Simulation summary

[DFT (LDA)] CrMo2S2Se4 (P3m1), under biaxial strain of -2% in the (0001) plane (remark: not the ground state; doubtful): volume per atom = 18 A^3/atom
[DFT (LDA)] SnAuNi (I4/mmm), +1.5% strain along the [100] axis, no transverse cell relaxation: electronic DOS in a window of about ±0.2 eV centered on the Fermi energy = 0.668 states/eV per atom, strain energy = 2.152 meV/atom, σ_uniaxial (tensile > 0) = 2.610 GPa
[TPSS] Al2ScN3 (I-4m2), uniaxially strained by -0.75% along [100]: calculated energy band gap = 2.4 eV
[DFT (r2SCAN)] CaAs3 (C2/m): formation energy from the elements = -0.7 eV/atom